crystal, symmetry, theory, E_form [eV/atom]
Ba2F7Mn, I4cm, r²SCAN+U, -3.66
CoInZn2, Pnma, r²SCAN, -0.02